First-principles data

Within r²SCAN, BaSe2Te (space group P-421m) is found to have an E_f of -1.25 eV per atom.

LuSc3Ru6Ni2 (space group R3m) was studied in SOGGA11, where its E_f equals -0.43 eV per atom.

Within RPA@PBEsol, HfMnCoRh (space group F-43m, #216) (remark: doubtful: it includes the strain energy of another functional's geometry) is found to have an E_f of -0.45 eV per atom.

Within r²SCAN, NaTlBr2Cl2 (space group Cm, #8) (remark: doubtful: it includes the strain energy of another functional's geometry) is found to have an E_f of -1.19 eV per atom.